First-principles data

crystal & system & theory & result \\
\hline
SiH$_3$CH$_3$ on Ni/Si-terminated NiSi(111) with 6.9 preadsorbed Cl atoms/nm² & lateral cell area: 1.16 nm² & rev-vdW-DF2 & d$_{min}$(Si–Ni), adsorbate Si to surface Ni 2.82 Å; d$_{min}$(H–Ni), adsorbate H to surface Ni 1.64 Å; C–H bond length in the adsorbate 1.10 Å; C–Si bond length in the adsorbate 1.87 Å; longest Si-H bond length in the adsorbate 1.57 Å \\
cyclo[CH(CH3)CH2N(CH3)2SiO] adsorbed on Ni(111) & - & rev-vdW-DF2 & d$_{min}$(Si–Ni), adsorbate Si to surface Ni 2.19 Å; longest carbon-carbon bond length in the adsorbate 1.53 Å; longest C-N bond length in the adsorbate 1.49 Å; N–Si bond length in the adsorbate 2.11 Å; C–O bond length in the adsorbate 1.42 Å; Si–O bond length in the adsorbate 1.68 Å \\